First-principles data

optB88-vdW predicts that BNaO₈Si₃ [P-1] has a C33 of 118 GPa, a C44 of 57.2 GPa and a C66 of 37.7 GPa.

PBE0 predicts that As₂In₂Sr [P6₃/mmc] has an aggregate shear modulus of 33.6 GPa, an E_iso of 82.6 GPa, a polycrystalline Poisson's ratio ν of 0.228, a C11 of 98.0 GPa, a C12 of 27.3 GPa and a C13 of 27.2 GPa.